| Crystal | Symmetry | System | Functional | Result |
|---|---|---|---|---|
| YKPo2 | P6_3/mmc | - | r2SCANh | theoretical minimum direct energy gap 2.715 eV |
| Mg$_{2}$RuH$_{6}$ | Fm$\bar{3}$m, cubic | - | r2SCAN+D3(BJ) | total (electronic + ionic) dielectric constant 16.0 |
| MgCdSSe | P3m1, trigonal | +1% biaxial strain in the (0001) plane | r²SCAN | volume 26.1 A^3/atom |
| Ti$_{3}$VAl$_{2}$C$_{2}$ | P3m1, trigonal | - | r2SCAN+D3(BJ)-ATM+SOC | ΔH$_{f}$ -0.77 eV/atom |